DFT results

compound, case, method, remark, result
amorphous In-Ga-Zn oxide (In:Ga:Zn = 3:1:2), "O atom (neighbours Ga at 1.90 Å (which has 4 O), Zn at 1.98 Å (4 O), In at 2.13 Å (5 O); 1.72 Å from the defect) at an O vacancy (charge +2; the missing O was bonded to 3 In and 1 Ga; nearest metals Ga at 2.2 Å, In at 2.3 Å, In at 2.4 Å, In at 2.5 Å and Zn at 3.2 Å)", r²SCAN, "not checked against measurements; a learned potential made the glass; without the cell's charged background, about 0.2 eV higher per unit of positive charge; with the core hole its sign may differ", "initial-state ΔBE(O 1s) vs. the O mean in the defect-free film 1.05 eV; O 1s binding energy shift in the initial-state approximation, relative to the same atom without the defect 0.92 eV"
amorphous InGaZnO4, "O atom (bonded to 1 Ga and 2 Zn; 2.62 Å from the defect) at an O vacancy holding one H (charge +1; as H on metal; the missing O was bonded to 1 In, 1 Ga and 2 Zn; nearest metals Zn at 2.1 Å, Ga at 2.1 Å, In at 2.1 Å, Zn at 2.3 Å and Zn at 3.3 Å)", r²SCAN, "not checked against measurements; a learned potential made the glass; without the cell's charged background, about 0.2 eV higher per unit of positive charge; with the core hole its sign may differ", "initial-state ΔBE(O 1s) vs. the O mean in the defect-free film -0.67 eV; O 1s binding energy shift in the initial-state approximation, relative to the same atom without the defect 0.07 eV"
amorphous In-Ga-Zn-O (In:Ga:Zn = 2:3:1), "O atom (bonded to 3 In and 1 Zn; 3.57 Å from the defect) at interstitial H (charge +1; as a hydroxyl; nearest metals Ga at 2.6 Å, In at 2.6 Å, Ga at 2.7 Å, In at 2.8 Å and In at 3.0 Å)", r²SCAN, "not checked against measurements; a learned potential made the glass; without the cell's charged background, about 0.2 eV higher per unit of positive charge; with the core hole its sign may differ", "initial-state ΔBE(O 1s) vs. the O mean in the defect-free film 0.09 eV; O 1s binding energy shift in the initial-state approximation, relative to the same atom without the defect 0.38 eV"
amorphous In-Ga-Zn-O (In:Ga:Zn = 4:2:3), "O atom (bonded to 1 In and 2 Ga; 2.92 Å from the defect) at interstitial H (charge +1; as a hydroxyl; nearest metals Zn at 2.5 Å, In at 2.6 Å, Ga at 2.6 Å, In at 3.3 Å and Ga at 3.4 Å)", r²SCAN, "not checked against measurements; a learned potential made the glass; includes a lasting rearrangement of the glass; without the cell's charged background, about 0.2 eV higher per unit of positive charge; with the core hole its sign may differ", "initial-state ΔBE(O 1s) vs. the O mean in the defect-free film 0.26 eV; O 1s binding energy shift in the initial-state approximation, relative to the same atom without the defect 0.27 eV"
amorphous In-Ga-Zn-O (In:Ga:Zn = 2:2:1), "O atom (bonded to 2 Ga and 1 Zn; 2.77 Å from the defect) at interstitial H (charge -1; as H on metal; nearest metals Ga at 1.6 Å, In at 1.9 Å, Ga at 2.7 Å, Zn at 3.1 Å and Ga at 3.2 Å)", r²SCAN, "not checked against measurements; a learned potential made the glass; usually not the lowest form at this charge; without the cell's charged background, about 0.2 eV higher per unit of positive charge; with the core hole its sign may differ", "initial-state ΔBE(O 1s) vs. the O mean in the defect-free film -0.34 eV; O 1s binding energy shift in the initial-state approximation, relative to the same atom without the defect -0.07 eV"
amorphous In-Ga-Zn-O (In:Ga:Zn = 5:1:6), "O atom (bonded to 2 In and 1 Zn; 3.96 Å from the defect) at interstitial H (charge -1; as a hydroxyl; nearest metals Zn at 2.3 Å, In at 2.6 Å, In at 2.8 Å, Zn at 2.9 Å and In at 2.9 Å)", r²SCAN, "not checked against measurements; a learned potential made the glass; it may ionize in a larger cell; metals trap two of the electrons, and in HSE06 such forms are almost never as stable as charge +1; without the cell's charged background, about 0.2 eV higher per unit of positive charge; with the core hole its sign may differ", "initial-state ΔBE(O 1s) vs. the O mean in the defect-free film -0.58 eV; O 1s binding energy shift in the initial-state approximation, relative to the same atom without the defect -0.41 eV"
amorphous In-Ga-Zn-O (In:Ga:Zn = 1:2:1), "O atom (bonded to 1 In, 2 Ga and 1 Zn; to 1 In and 3 Zn without the defect; 2.81 Å from the defect) at interstitial H (charge -1; as a hydroxyl; nearest metals Ga at 2.5 Å, Ga at 2.6 Å, Ga at 2.6 Å, In at 2.7 Å and Ga at 3.4 Å)", r²SCAN, "not checked against measurements; a learned potential made the glass; metals trap two of the electrons, and in HSE06 such forms are almost never as stable as charge +1; includes a lasting rearrangement of the glass; without the cell's charged background, about 0.2 eV higher per unit of positive charge; with the core hole its sign may differ", "initial-state ΔBE(O 1s) vs. the O mean in the defect-free film -0.06 eV; O 1s binding energy shift in the initial-state approximation, relative to the same atom without the defect 0.54 eV"
amorphous Ga-Zn oxide (Ga:Zn = 1:5), "O atom (bonded to 1 Ga and 3 Zn; to 1 Ga and 2 Zn without the defect; 3.54 Å from the defect) at interstitial H (charge -1; as a hydroxyl; nearest metals Ga at 2.4 Å, Zn at 2.5 Å, Zn at 2.5 Å, Zn at 2.6 Å and Zn at 3.0 Å)", r²SCAN, "not checked against measurements; a learned potential made the glass; it may ionize in a larger cell; metals trap two of the electrons, and in HSE06 such forms are almost never as stable as charge +1; includes a lasting rearrangement of the glass; without the cell's charged background, about 0.2 eV higher per unit of positive charge; with the core hole its sign may differ", "initial-state ΔBE(O 1s) vs. the O mean in the defect-free film 0.28 eV; O 1s binding energy shift in the initial-state approximation, relative to the same atom without the defect 0.50 eV"
amorphous In-Ga-Zn-O (In:Ga:Zn = 1:4:1), "O atom (bonded to 1 In and 2 Ga; 3.90 Å from the defect) at an O vacancy (charge 0; the missing O was bonded to 1 In and 2 Ga; nearest metals Ga at 1.6 Å, Ga at 1.7 Å, In at 2.0 Å, Ga at 3.0 Å and Ga at 3.3 Å)", r²SCAN, not checked against measurements; a learned potential made the glass; with the core hole its sign may differ, "initial-state ΔBE(O 1s) vs. the O mean in the defect-free film -0.33 eV; O 1s binding energy shift in the initial-state approximation, relative to the same atom without the defect -0.01 eV"
amorphous Ga-Zn-O with Ga:Zn = 1:2, "O atom (bonded to 1 Ga and 2 Zn; 2.87 Å from the defect) at interstitial H (charge +1; as a hydroxyl; nearest metals Ga at 2.4 Å, Zn at 2.5 Å, Zn at 2.6 Å, Ga at 2.8 Å and Zn at 3.1 Å)", r²SCAN, "not checked against measurements; a learned potential made the glass; without the cell's charged background, about 0.2 eV higher per unit of positive charge; with the core hole its sign may differ", "initial-state ΔBE(O 1s) vs. the O mean in the defect-free film 0.04 eV; O 1s binding energy shift in the initial-state approximation, relative to the same atom without the defect 0.09 eV"
amorphous In2O3, "O atom (bonded to 3 In; 2.73 Å from the defect) at an O vacancy holding two H (charge +2; as one H on metal and a hydroxyl; the missing O was bonded to 4 In; nearest metals In at 1.9 Å, In at 2.2 Å, In at 2.3 Å, In at 2.5 Å and In at 3.7 Å)", r²SCAN, "not checked against measurements; a learned potential made the glass; without the cell's charged background, about 0.2 eV higher per unit of positive charge; with the core hole its sign may differ", "initial-state ΔBE(O 1s) vs. the O mean in the defect-free film 0.12 eV; O 1s binding energy shift in the initial-state approximation, relative to the same atom without the defect 0.13 eV"
amorphous In-Ga-O with In:Ga = 1:1, "O atom (bonded to 1 In and 2 Ga; 3.42 Å from the defect) (the higher in shift of 2 such) at interstitial H (charge +1; as a hydroxyl; nearest metals In at 2.6 Å, In at 2.7 Å, In at 2.7 Å, In at 3.0 Å and Ga at 3.0 Å)", r²SCAN, "not checked against measurements; a learned potential made the glass; includes a lasting rearrangement of the glass; without the cell's charged background, about 0.2 eV higher per unit of positive charge; with the core hole its sign may differ", "initial-state ΔBE(O 1s) vs. the O mean in the defect-free film 0.57 eV; O 1s binding energy shift in the initial-state approximation, relative to the same atom without the defect 0.06 eV"
amorphous In-Ga-Zn oxide (In:Ga:Zn = 2:1:1), "O atom (bonded to 3 In and 1 Zn; 3.14 Å from the defect) at an O vacancy (charge +2; the missing O was bonded to 3 In and 1 Zn; nearest metals In at 2.4 Å, Zn at 2.5 Å, In at 2.6 Å, In at 2.6 Å and In at 3.4 Å)", r²SCAN, "not checked against measurements; a learned potential made the glass; without the cell's charged background, about 0.2 eV higher per unit of positive charge; with the core hole its sign may differ", "initial-state ΔBE(O 1s) vs. the O mean in the defect-free film -0.03 eV; O 1s binding energy shift in the initial-state approximation, relative to the same atom without the defect 0.06 eV"
amorphous In-Ga-Zn oxide (In:Ga:Zn = 4:1:1), "O atom (bonded to 2 In, 1 Ga and 1 Zn; 3.56 Å from the defect) at interstitial H (charge +1; as a hydroxyl; nearest metals Zn at 2.3 Å, In at 2.6 Å, Ga at 2.7 Å, In at 2.7 Å and In at 2.9 Å)", r²SCAN, "not checked against measurements; a learned potential made the glass; includes a lasting rearrangement of the glass; without the cell's charged background, about 0.2 eV higher per unit of positive charge; with the core hole its sign may differ", "initial-state ΔBE(O 1s) vs. the O mean in the defect-free film 0.46 eV; O 1s binding energy shift in the initial-state approximation, relative to the same atom without the defect 0.46 eV"
amorphous In-Ga-Zn-O (In:Ga:Zn = 1:1:2), "O atom (bonded to 2 In and 2 Zn; 2.04 Å from the defect) at an O vacancy holding one H (charge -1; as H on metal; the missing O was bonded to 2 In and 2 Zn; nearest metals In at 1.7 Å, Zn at 1.9 Å, Zn at 2.0 Å, Zn at 2.6 Å and Zn at 3.3 Å)", r²SCAN, "not checked against measurements; a learned potential made the glass; it may ionize in a larger cell; metals trap two of the electrons, and in HSE06 such forms are almost never as stable as charge +1; includes a lasting rearrangement of the glass; without the cell's charged background, about 0.2 eV higher per unit of positive charge; with the core hole its sign may differ", "initial-state ΔBE(O 1s) vs. the O mean in the defect-free film 0.00 eV; O 1s binding energy shift in the initial-state approximation, relative to the same atom without the defect -0.29 eV"
amorphous In-Ga-Zn oxide (In:Ga:Zn = 1:1:4), "O atom (bonded to 1 In, 1 Ga and 2 Zn; 3.01 Å from the defect) at an O vacancy (charge 0; the missing O was bonded to 1 In, 1 Ga and 1 Zn; nearest metals Ga at 1.4 Å, In at 1.8 Å, Zn at 2.5 Å, In at 3.5 Å and In at 3.5 Å)", r²SCAN, not checked against measurements; a learned potential made the glass; with the core hole its sign may differ, "initial-state ΔBE(O 1s) vs. the O mean in the defect-free film -0.17 eV; O 1s binding energy shift in the initial-state approximation, relative to the same atom without the defect -0.01 eV"
Ga₂O₃ in the amorphous phase, "O atom (bonded to 3 Ga; 2.63 Å from the defect) at interstitial H (charge +1; as a hydroxyl; nearest metals Ga at 2.4 Å, Ga at 2.5 Å, Ga at 2.7 Å, Ga at 3.1 Å and Ga at 3.3 Å)", r²SCAN, "not checked against measurements; a learned potential made the glass; includes a lasting rearrangement of the glass; without the cell's charged background, about 0.2 eV higher per unit of positive charge; with the core hole its sign may differ", "initial-state ΔBE(O 1s) vs. the O mean in the defect-free film -0.01 eV; O 1s binding energy shift in the initial-state approximation, relative to the same atom without the defect -0.02 eV"
HfO₂-covered GaN(0001), model's only O atom bonded to two Hf in the amorphous HfO2 in a stack, PBEsol on HSE06 geometries, atoms' shifts narrowly missed their lab check; one small model of the interface, "O 1s binding energy shift in the initial-state approximation, relative to the average binding energy in the interior of the amorphous HfO₂ -0.46 eV"
amorphous In-Ga-Zn-O (In:Ga:Zn = 1:3:2), "O atom (bonded to 3 Ga; 2.98 Å from the defect) at an O vacancy (charge 0; the missing O was bonded to 3 Ga; nearest metals Ga at 1.4 Å, Ga at 1.7 Å, Ga at 1.9 Å, Zn at 3.5 Å and Zn at 3.5 Å)", r²SCAN, not checked against measurements; a learned potential made the glass; with the core hole its sign may differ, "initial-state ΔBE(O 1s) vs. the O mean in the defect-free film 0.42 eV; O 1s binding energy shift in the initial-state approximation, relative to the same atom without the defect -0.14 eV"